bare W(110), reaction Hf(OtBu)4 → C16H35HfO4* + H* (by C-H scission; Hf(OtBu)4 = tetrakis(tert-butoxo)hafnium), 1.48 nm² cell | r²SCAN+rVV10 (remark: this method missed its lab check on barriers) | activation barrier from the adsorbed state 0.48 eV | transition-state energy referenced to the reactants at infinite separation -2.91 eV